Computed values

* Ti2GaC MAX phase (space group P63/mmc), +3% biaxial strain in the (11-20) plane: DFT-r2SCAN strain perpendicular to the (112̄0) plane -1.102 %
* Sn₅Pb₄Si₃ (space group P3m1), under biaxial strain of -1.5% in the (112̄0) plane: DFT-r2SCAN strain perpendicular to the (112̄0) plane 1.136 %
* Ti₂NbCo₆Ni₃ (space group R3m), under biaxial strain of -1% in the (112̄0) plane: DFT-r2SCAN strain perpendicular to the (112̄0) plane 0.808 %
* Gadox (gadolinium oxysulfide), under biaxial strain of +1.5% in the (112̄0) plane: DFT-PBEsol strain perpendicular to the (112̄0) plane -1.214 %
* hexagonal molybdenum ditelluride, under biaxial strain of -0.75% in the (112̄0) plane: r2SCAN+rVV10 strain perpendicular to the (112̄0) plane 0.272 %
* Sc₄SeTe₂ (space group R3̄m), under biaxial strain of +0.5% in the (112̄0) plane: DFT-PBEsol strain perpendicular to the (112̄0) plane -0.377 %
* HfZrSnTe6 (space group P3m1), +0.8% biaxial strain in the (11-20) plane: r2SCAN+rVV10 strain perpendicular to the (112̄0) plane -0.330 %
* Mn4NiC2As (space group P-6m2), +0.8% biaxial strain in the (11-20) plane: DFT-PBEsol strain perpendicular to the (112̄0) plane -0.694 %
* Sn₃Ge₂Si₇ (space group P3m1), under biaxial strain of -2% in the (112̄0) plane: DFT-r2SCAN strain perpendicular to the (112̄0) plane 1.095 %
* SrIr₂In₉ (space group P6/mmm), under biaxial strain of +1.2% in the (112̄0) plane: DFT-r2SCAN strain perpendicular to the (112̄0) plane -1.001 %
* TaNbN₂ (space group P3̄m1), under biaxial strain of +1.5% in the (112̄0) plane: DFT-r2SCAN strain perpendicular to the (112̄0) plane -1.135 %
* K₂BaMnV₂O₈ (space group P3̄m1), under biaxial strain of +2% in the (112̄0) plane: DFT-r2SCAN strain perpendicular to the (112̄0) plane -1.332 %
* Cu₃Sn (space group P6₃/mmc), under biaxial strain of -2.4% in the (112̄0) plane: DFT-r2SCAN strain perpendicular to the (112̄0) plane 3.085 %
* SrTiV2O8 (space group P-3m1), +3.6% biaxial strain in the (11-20) plane: DFT-HSE06 strain perpendicular to the (112̄0) plane -2.484 %
* InGa3Al2N6 (space group R3), -3% biaxial strain in the (11-20) plane: DFT-r2SCAN strain perpendicular to the (112̄0) plane 2.110 %
* Hg2Cd6S7Se (space group P3m1), +1% biaxial strain in the (11-20) plane: DFT-HSE06 strain perpendicular to the (112̄0) plane -1.078 %
* Ga₆Al₂P₅Sb₃ (space group R3m), under biaxial strain of -1.6% in the (112̄0) plane: DFT-r2SCAN strain perpendicular to the (112̄0) plane 1.022 %
* ZrTiPd₂Si₂ (space group R3m), under biaxial strain of +2.4% in the (112̄0) plane: DFT-HSE06 strain perpendicular to the (112̄0) plane -2.004 %
* Rb₃ErV₂O₈ (space group P3̄m1), under biaxial strain of +2.4% in the (112̄0) plane: DFT-PBEsol (remark: not the ground state) strain perpendicular to the (112̄0) plane -0.965 %
* InGaZnO₄ (IGZO) (space group R3m), under biaxial strain of -3% in the (112̄0) plane: DFT-r2SCAN strain perpendicular to the (112̄0) plane 3.474 %
* CdGaSbS (space group R3m), under biaxial strain of -1.5% in the (112̄0) plane: DFT-r2SCAN strain perpendicular to the (112̄0) plane 1.107 %
* Ca₂TeF₂ (space group P3̄m1), under biaxial strain of -0.5% in the (112̄0) plane: DFT-HSE06 strain perpendicular to the (112̄0) plane 0.510 %
* Ni₃CuAl₂ (space group P3m1), under biaxial strain of +1.2% in the (112̄0) plane: DFT-r2SCAN strain perpendicular to the (112̄0) plane -0.947 %
* 8H-zinc sulfide (space group P6₃mc), under biaxial strain of +2.4% in the (112̄0) plane: DFT-HSE06 strain perpendicular to the (112̄0) plane -1.671 %
* CdHgSTe (space group P3m1), under biaxial strain of +1% in the (112̄0) plane: DFT-r2SCAN strain perpendicular to the (112̄0) plane -1.065 %
* LiNbO3-type zinc metagermanate (space group R3c), under biaxial strain of -0.8% in the (112̄0) plane: DFT-r2SCAN strain perpendicular to the (112̄0) plane 0.561 %
* Mo₂AlN (space group P6₃/mmc), under biaxial strain of +2% in the (112̄0) plane: DFT-r2SCAN strain perpendicular to the (112̄0) plane -1.763 %
* Sn₅STe₄ (space group R3m), under biaxial strain of +1% in the (112̄0) plane: DFT-PBEsol strain perpendicular to the (112̄0) plane -0.582 %
* hexagonal cerium(III) oxide, under biaxial strain of -3% in the (112̄0) plane: DFT-PBEsol strain perpendicular to the (112̄0) plane 3.035 %
* TiSn3S8 (space group R-3m), -1% biaxial strain in the (11-20) plane: DFT-r2SCAN strain perpendicular to the (112̄0) plane 0.593 %
* MgCdZn₂O₄ (space group R3m), under biaxial strain of +1% in the (112̄0) plane: DFT-r2SCAN strain perpendicular to the (112̄0) plane -1.016 %
* Fe₂Ni (space group P3̄m1), under biaxial strain of -1% in the (112̄0) plane: DFT-PBEsol strain perpendicular to the (112̄0) plane 0.605 %